Computed values

K2BaBi2 in R-3m; HSE06+D3; formation energy per atom -0.68 eV atom⁻¹
K2AuP in Cmcm, temperature: 600, bands: hse06, carriers: electrons, doping: 19; perturbation theory (r²SCAN); ε∞ (AMSET input) 6.1
chalcopyrite zinc germanium phosphide in I-42d; DFT-HSE06; assured HSE06 complexity factor for holes 1.2; assured DOS mass md* for holes from HSE06 0.49 m₀; electron Fermi-surface complexity factor calculated with the HSE06 hybrid functional 4.2; effective mass m* of electrons along the axis of smallest mass from the HSE06 hybrid functional 0.30 m₀; HSE06 conduction-band effective mass in the heavy-mass direction 0.45 m₀; minimum vertical separation between the two lowest conduction bands near the CBM (HSE06) 0.00 eV
WOs3 in P63/mmc; DFT-r2SCAN; shear modulus G 230 GPa; E-modulus 579 GPa